crystal; space group; case; method; remark; result
wurtzite GaN; P63mc; S on N's site next to Zn on Ga's site, in its lowest form at each charge; HSE06; not checked against measurements; "relaxation volume in charge state 0 13.3 Å^3; strain derivative of the formation energy in charge state 0 under tensile biaxial strain in the (001) plane -241 meV/%; rate of change of the formation energy with uniaxial-stress tensile strain along [100], q = 0, lowest value over orientations -87 meV/%; strain derivative of the defect formation energy for uniaxial stress along [100] (tensile strain positive), charge state 0, maximum over defect orientations -79 meV/%"
Ge4SeS3; P-1, no. 2; Ni_Ge, ordered-alloy cell, site 2i, S coordination number 3, mean interatomic distance to these S atoms 2.44 Å; HSE06; -; "closest nickel–sulfur distance, charge state 0 2.25 Å; Ni off-site displacement, q = 0 0.46 Å; closest nickel–sulfur distance, charge state -1 2.24 Å; Ni off-site displacement, q = -1 0.85 Å"
niobium arsenide; I41md, no. 109; freestanding (001) thin film (t = 2.95 nm), asymmetric slab of 20 atomic layers, Nb-terminated top surface with an ordered O adlayer at 8.3 atoms/nm², T = 300 K, transport along the lower-conductance in-plane <100> direction, projected onto atomic spheres; r2SCAN; -; "proportion of the total ballistic conductance G_bal in atomic plane 18 from the top (a plane of arsenic) 1.7 %; proportion of the total ballistic conductance G_bal in atomic plane 19 from the top (a plane of niobium) 10.3 %; proportion of the total ballistic conductance G_bal in atomic plane 20 from the top (a plane of arsenic) 9.4 %"
TiN(100) (clean surface); -; "O atom (in C4H10AlO; bonded to C and Al, and to Ti of the surface) of the adsorbed product of the step AlMe2(OiPr) → AlMe(OiPr)* + Me*, coverage = 0.86/nm2"; r2SCAN on r2SCAN+rVV10 geometries; "the program warned about the relaxation's electronic state; the product may have lower forms"; Bader effective charge of oxygen in the ground state -1.39 e
Co(CH2CHCH2)(CO)3* → Co(CH2CHCH)(CO)3* + H* on Cl-precovered, Si-terminated CoSi2(111) (8.1 Cl/nm²); -; periodic surface cell of 1.49 square nanometres; harmonic transition-state theory on optB88-vdW//rev-vdW-DF2; "the same calculation in rev-vdW-DF2 missed its lab check on clean surfaces' barriers; the barrier may be too high, as the path starts above the reactants' lowest state; the layer rearranges into a higher form than its reference, and a lower one may exist; may be too fast, as any rise to the separated fragments isn't counted"; log10(reaction probability per collision from the gas) at 300 °C, site blocking by the layer ignored -16.5
aqueous species CuF2(H2O)4⁺; -; triplet state, octahedral geometry; B3LYP-D4/C-PCM with no outer waters; -; "bond length d(Cu-F) 1.872 Å; minimum Cu–O(H2O) bond distance 2.016 Å; Cu–H2O bond length (max) 2.044 Å"
short-circuited W(110)/Pca2_1-Hf0.5Zr0.5O2(001)/W(110) heterostructure; -; 8 cation planes thick, ordered alloy, bcc W strained to fit the film, abrupt single-domain model, polarization counted from cubic fluorite, with Zr in place of all the outermost cations at its top interface, polarized away from the top interface; LDA on r2SCAN+rVV10 geometries; not checked against measurements; through-thickness electric field in the film (positive along P, negative against it) 2.3 MV/cm
N vacancy with added H near the Al2SiO5/GaN(0001) interface; -; depth 1.5 Å in the GaN, Ga-polar (0001) face against Al2SiO5, interface 1; TASK; "one site in one model; shallow levels aren't counted; the passivant doesn't stay bonded at the defect; includes a wider rearrangement of the stack; its depth differs with its charge"; "lowest-energy charge state with the Fermi level at the GaN valence band edge 4 e; equilibrium charge state with E_F at the conduction band edge of GaN -1 e"